Crystal  Space group  Method  Remark  Enthalpy of formation [eV/atom]
monoclinic Mn3Ag11  C2/m, No. 12  PBEsol  -  0.14
orthorhombic Zn3SSeTe  Imm2, No. 44  MACE-MPA-0 (machine-learned potential)  -  -0.63
orthorhombic Ba3Sr3Zn2CdSn3  Imm2, No. 44  AM05  doubtful: it includes the strain energy of another functional's geometry  -0.49
UAsS  I4/mmm  LDA  doubtful: it includes the strain energy of another functional's geometry  -1.12
AgAlGeS4  C2  rSCAN  doubtful: it includes the strain energy of another functional's geometry  -0.65
La2PdZnSb2O2  P-4m2  r2SCAN  -  -2.00
monoclinic Ag2CdSnSe3Te  Cm, No. 8  PBEsol  -  -0.25
trigonal InAl3N2P2  P3m1, No. 156  PET-OMat-S (machine-learned potential)  -  -0.43
cubic Pd3Sn  Fm-3m, No. 225  RPA@r²SCAN  doubtful: it includes the strain energy of another functional's geometry  -0.55
orthorhombic BaSrAg2PSb  Imm2, No. 44  SevenNet-0 (machine-learned potential)  -  -0.75
monoclinic TaW2Ti4V2  C2/m, No. 12  r2SCAN  -  0.02
Sc2Ru4GaTl  P4/mmm  r2SCAN  -  -0.24
tetragonal HfZr4C4N  I4/mmm, No. 139  PBEsol  -  -1.18
orthorhombic Sr2LiAgP2  Pmm2, No. 25  PBEsol  -  -0.84
trigonal Ag2Ni  P-3m1, No. 164  r2SCAN  -  0.23
cubic RuNiPtIn  F-43m, No. 216  MACE-MPA-0 (machine-learned potential)  -  0.08